First-principles data

RhNi4 in I4/m, (101)-oriented surface, 9.0 Å thick film | HSE06 (remark: doubtful: the cells may be in different spin or electronic states, so their differences needn't come from the stated change) | electronic density of states near the Fermi level (within about 0.2 eV): 0.255 states/eV per atom | spin polarisation near the Fermi level: -12.98 % | largest atomic spin magnetic moment: 1.127 Bohr magnetons